DFT results

optB86b-vdW gives ilmenite-type NaMnCl3 ((11-20) in-plane biaxial strain of +1.5%) a net spin moment of 1.00 μB/atom. r²SCAN+rVV10 gives hexagonal ScMnPb intermetallic (space group No. 194) a net spin moment of 1.05 μB/atom. PBEsol+SOC gives orthorhombic Ni5Tl intermetallic (space group No. 65) a net spin moment of 0.22 μB/atom. DFT-HSE06 gives tetragonal calcium molybdenum oxide CaMo2O4 (space group No. 141) (+3.6% strain along the [100] axis, no transverse cell relaxation) a net spin moment of 0.00 μB/atom. PBEsol+SOC predicts that orthorhombic MnCoRuSn intermetallic (space group No. 47) has a net spin moment of 1.01 μB/atom. DFT-HSE06 predicts that Co4CuAgAl4 (space group Pm) (remark: doubtful: the cell isn't fully relaxed) has a net spin moment of 0.63 μB/atom. DFT-r2SCAN predicts that monoclinic Ir2Cu2Ni intermetallic (space group No. 12) has a net spin moment of 0.10 μB/atom. mBEEF predicts that Mn3Ga2Al (space group Cmmm) (+3% shear strain between [010] and [001]) has a net spin moment of 1.40 μB/atom.